Simulation summary

* Ir2CuSn (Fm-3m): PET-OMat-S (machine-learned potential) (remark: without LO-TO splitting) top optical phonon 192 cm-1